When Ge_{Al} (site 2 of 3) in MoAl5 [P6322] (1 out of 30) is calculated with PBEsol, the density of states within about 0.4 eV of the Fermi level is 0.208 states/eV per atom.
We ran LDA on Zr2RuGe2 [P4/mbm] and found that its density of states within about 0.4 eV of the Fermi level is 0.460 states/eV per atom.
When Al_{Sn} (next to 1 Pt and 1 Sn) in Sr3PtSn3 [P-1] (1 out of 12) is calculated with PBEsol, the density of states within about 0.4 eV of the Fermi level is 0.484 states/eV per atom.
We ran r2SCAN on Nb4Cu3 [Cmmm] and found that its density of states within about 0.4 eV of the Fermi level is 0.850 states/eV per atom.